Computed values

a free-standing (112) film of 8 cation layers cut from tetragonal (P42/nmc) HfO2, indexed on a 3.6 × 3.6 × 5.2 Å cell, with 5 H2O taken up on each face per 36 Å² cell
functional: r2SCAN on r2SCAN+rVV10 geometries
remark: not checked against measurements
energy of the parent bulk crystal relative to the bulk monoclinic (P21/c) phase: 147.5 meV per cation

free-standing Hf0.5Zr0.5O2 slab (parent phase: polar orthorhombic Pca21, orientation: (011), cation layers: 8), polar axis c, Hf and Zr in alternate planes, bare, faces named by its polarization as cut
functional: PBEsol on r2SCAN+rVV10 geometries
remark: not checked against measurements
energy of the parent bulk crystal relative to the bulk monoclinic (P21/c) phase: 55.2 meV per cation

free-standing ZrO2 slab (parent phase: polar orthorhombic Pca21, orientation: (010), cation layers: 4), polar axis c, with 2 × (O replaced by 2 F) on each face per 27 Å² cell
functional: HSE06 on r2SCAN+rVV10 geometries
remark: not checked against measurements
energy of the parent bulk crystal relative to the bulk monoclinic (P21/c) phase: 62.7 meV per cation